Computed values

gas-phase dissociative electron attachment e⁻ + LiMe → Li + CH3⁻ | B2GP-PLYP-D3(BJ)//ωB97X-D3(BJ) (remark: not checked against measurements) | thermochemical threshold energy at 0 K: 1.97 eV
second transition state in the aqueous oxidation of the Si-C bond of Si(OH)3-CH3 (a cluster model of a low-k organosilicate) by HO2⁻, 3 further explicit waters, etchant at 1 mol/L, multistep oxidation; at this point: C-O forms, Si-C breaks, O-O breaks and H transfer | ωB97M-V/SMD//B3LYP-D4 (remark: probably too high, as this functional overestimates saddles with a long O-O bond) | Si-C Wiberg bond order (bond to the leaving group): 0.44 | intrinsic atomic orbital charge on the central Si: 1.82 e | intrinsic atomic orbital charge on the leaving C: -0.77 e
the reaction C6H6* → cyclo[CCHCHCHCHCH]* + H* on Ir(111) | r2SCAN+rVV10//rev-vdW-DF2 (remark: not checked against measurements) | reaction energy (each species adsorbed separately): 0.47 eV
Hf6PtAl2 (space group P-62m, hexagonal), structure optimized with r2SCAN | PBEsol | mean Fermi velocity: 3.89 ×10⁵ m/s
HfRhSn (space group P-62c), r2SCAN structure | r2SCAN+SOC | product ρλ of resistivity and mean free path (constant mean free path, along a): 87.1 ×10⁻¹⁶ Ω m² | product ρλ of resistivity and mean free path (constant mean free path, along c): 17.1 ×10⁻¹⁶ Ω m² | product ρλ of resistivity and mean free path (constant mean free path, from the conductivity's mean over directions): 36.9 ×10⁻¹⁶ Ω m²
amorphous InGaZnO4 of low density (5.53 g/cm³), O vacancy holding one H (charge 0; as H on metal; the missing O was bonded to 1 In, 1 Ga and 1 Zn; nearest metals Zn at 1.8 Å, In at 2.4 Å, Ga at 2.8 Å, In at 3.2 Å and Zn at 3.4 Å) | HSE06 (remark: not checked against measurements; a learned potential made the glass; it may ionize in a larger cell) | energy relative to the mean of the two neighbouring charge states (positive if this form is never stable): 0.57 eV
rupture by the aqueous OH⁻ anion of the silicon-silicon bond in the Si(OSiH3)(SiH3)2-SiH3 cluster used to model silicon covered by its native oxide, 3 additional explicit water molecules, 1 M etchant, associative mechanism | r2SCAN-D4/SMD//B3LYP-D4 (remark: this method missed its lab check) | Gibbs energy of the reactant complex relative to the separated reactants (25 °C): 33.6 kJ/mol | Gibbs energy of the first intermediate relative to the separated reactants (adduct, 25 °C): 19.8 kJ/mol | Gibbs energy of the second transition state relative to the separated reactants (Si-Si breaks, 25 °C): 36.7 kJ/mol | Gibbs energy of the second intermediate relative to the separated reactants (with the bond broken and a new group on the center, 25 °C): 12.0 kJ/mol | Gibbs energy of the product complex relative to the separated reactants (25 °C): -97.3 kJ/mol
(Y, Al) co-substituted perovskite SrTiO3 (4 Y on Sr sites and 4 Al on Ti sites per 8 formula units), single SQS, zero stress, space group P1, pseudocubic axes with a ≤ b ≤ c | PBEsol on r2SCAN+rVV10 geometries (remark: not checked against measurements) | mean Born effective charge of Ti along a: 6.08 e | mean Born effective charge of Ti along b: 6.04 e | mean Born effective charge of Ti along c: 5.74 e | mean Born effective charge of Al along a: 3.36 e | mean Born effective charge of Al along b: 3.40 e | mean Born effective charge of Al along c: 3.39 e
amorphous In-Ga-Zn oxide (In:Ga:Zn = 3:1:2), O atom (bonded to 2 In and 2 Zn; 2.69 Å from the defect) at an O vacancy holding one H (charge -1; as H on metal; the missing O was bonded to 3 In and 1 Zn; nearest metals Zn at 1.7 Å, In at 2.1 Å, In at 2.4 Å, In at 2.5 Å and In at 3.5 Å) | HSE06 on r2SCAN geometries (remark: such values missed their lab check; a learned potential made the glass; it may ionize in a larger cell; metals trap two of the electrons, and in HSE06 such forms are almost never as stable as charge +1) | quadrupole coupling C_Q of ¹⁷O: 4.60 MHz
adsorbate-free Cu(111) surface, ordered monolayer of the phosphonic acid C12H24F3O3P (R-PO(OH)2 → RPO3H* + ½ H2, R = 12,12,12-trifluorododecyl) | BEEF-vdW on rev-vdW-DF2 geometries (remark: this kind of calculation missed its lab check) | packing density with the lowest energy per molecule (out of 3.04, 3.64 and 4.55): 3.04 molecules/nm²
binding of HF to [TaF4(OH)(H2O)] in water to give [TaF5(H2O)2] | PBE0-D3(BJ)/SMD//B3LYP-D4 with no outer waters (remark: not checked against measurements, and ωB97M-V/SMD's mean absolute error on binding constants is 8.1 log units) | log10 of the equilibrium constant at 25 °C: -0.2
Rh2Ge (space group Pnma, orthorhombic), structure optimized with r2SCAN, axes chosen so that c > a > b | r2SCAN + Boltzmann transport with a constant mean free path (remark: not checked against measurements) | transverse orbital magnetoresistance Δρ/ρ (averaged over three axes, with field times mean free path at 100 T nm): 2.7 % | transverse orbital magnetoresistance Δρ/ρ (averaged over three axes, with field times mean free path at 1000 T nm): 63 % | longitudinal orbital magnetoresistance Δρ/ρ (averaged over three axes, with field times mean free path at 100 T nm): 1.2 % | longitudinal orbital magnetoresistance Δρ/ρ (averaged over three axes, with field times mean free path at 1000 T nm): 21 %
amorphous oxide of In and Zn in the atomic ratio 1:5, Zn atom (bonded to 4 O; 3.55 Å from the defect) at interstitial H (charge -1; as H on metal; nearest metals Zn at 1.7 Å, Zn at 1.7 Å, In at 2.7 Å, In at 3.0 Å and Zn at 3.0 Å) | LAK on r2SCAN geometries (remark: such values missed their lab check; a learned potential made the glass; usually not the lowest form at this charge; the sign means little, as η is near 1) | quadrupole coupling C_Q of ⁶⁷Zn: -18.8 MHz
hydroxylated (0001) surface of α-Al2O3 with a bridging OH density of 15.3 nm⁻², surface O atom (bonded to H and 2 Al, and to Al of the adsorbate; donating 2 H bonds to O; 0.2 Å above the adsorbate-free surface's top heavy atom) beside intact adsorbed AlMe2F, surface coverage 0.73 nm⁻² | r2SCAN+rVV10 | bond length O-H: 0.99 Å | shortest bond length O-Al: 1.90 Å | longest bond length O-Al: 2.19 Å | bond length O-Al (to the adsorbate): 1.89 Å | shortest hydrogen-bond length from H to its acceptor (donated to O): 2.02 Å
a Ga dangling bond (backed by three N) near the interface of SiO2 on the polar faces of Al0.25Ga0.75N, 0.6 Å into the Al0.25Ga0.75N from interface 1, the metal face, (0001), of Al0.25Ga0.75N against SiO2, total charge +1, reaction: Ga-H + H on an anion → bare Ga + H2 | HSE06 + transition-state theory with a kT/h prefactor (remark: one path at one site in one model; not checked against measurements) | log10 of the zero-point-corrected reverse rate per second (at 125 °C): 10.2 | log10 of the zero-point-corrected reverse rate per second (at 400 °C): 11.5
the reaction Al(CH3CH(CH2)CH3)3Cl* → Al(CH3CH(CH2)CH3)3* + Cl* on Al-terminated Al3Ti(110) | harmonic transition-state theory on RPBE//rev-vdW-DF2 (remark: only an estimate, as no saddle converged) | log10 of the forward rate constant in s⁻¹ (200 °C): 9.0 | log10 of the forward rate constant in s⁻¹ (300 °C): 9.7 | log10 of the forward rate constant in s⁻¹ (400 °C): 10.3 | log10 of the backward rate constant in s⁻¹ (300 °C, per site at unit coverages): 13.0
interfacial F at coincident Rh(111)/Ti(0001), area per solute 1.00 nm², surface cell ratio 16:13, relative rotation 13.9°, residual Ti strain 1.6% / 1.6% | r2SCAN (remark: not checked against measurements; an idealized interface, with no sites tried inside the Ti; a lower structure may exist) | segregation energy from a substitutional site in bulk Rh (negative if bound) (most stable site): -4.48 eV
boron ingress at the θ-CuAl2(001) surface with Al termination, 1.4 B nm⁻², initial state: lowest-energy site ≤ 2.15 Å deep, final state: lowest-energy site 2.15–4.3 Å deep | r2SCAN+rVV10 on rescaled rev-vdW-DF2 geometries (remark: not checked against measurements) | overall barrier (without zero-point energy): 0.38 eV
O vacancy with added 2 F near the interface of orthorhombic Hf0.5Zr0.5O2(100) on amorphous SiO2, 0.3 Å from interface 1, on the orthorhombic Hf0.5Zr0.5O2 side | HSE06 (remark: one site in one model; the defect moves or rebonds away from this site; this method missed its lab check) | transition level above valence band of orthorhombic Hf0.5Zr0.5O2 (+2/+1): 1.07 eV
diamond cubic silicon, (Sb_Si + F_i) complex, charge 0, atom: F with 1 Si at 1.76 Å, part of the defect | HSE06 ΔSCF on r2SCAN geometries (remark: such values missed their lab check, which had only other elements; one k-point can split like atoms by about 0.3 eV) | core-level F 1s binding-energy shift (relative to interstitial F at charge +1): -3.60 eV
otherwise clean GaAs(001)-β2(2×4) surface, reaction C2H5* → H* + C2H4(g) (β-hydride elimination; the group's β H atom goes to a surface Ga atom that is bonded to its site) at the two atoms of one dimer (As-C2H5 and bare As), one of the top dimers, in-plane cell area 2.55 nm² | r2SCAN+rVV10 | length of the new H-Ga bond in the product: 1.55 Å
hydroxylated MgO(111), with 13.1 bridging OH per nm², band of the O-H stretch of OH bonded to three Mg (12 modes per cell), A_cell = 0.9 nm² | PBEsol | mean length of the stretching bonds: 0.963 Å
ZrO2:Ca (Pca2₁, 3.12% cation-site substitution, 1.56% of O sites vacant for charge balance), (111)-oriented film, ε = -2% (biaxial), one Zr31CaO63 special quasirandom structure, monodomain, x1 along the long cell axis, x3 along P referenced to fluorite | r2SCAN+rVV10 | clamped-ion piezoelectric constant e33: 0.61 C/m² | internal-strain part of the piezoelectric constant e33: -2.74 C/m² | clamped-ion elastic constant C33: 434 GPa
the gas-phase dissociation CH3C≡CH⁺ → CH2C≡CH + H⁺, parent molecule: propyne | ωB97M-V//ωB97X-D3(BJ) (remark: not checked against measurements) | dissociation energy at 0 K: 7.25 eV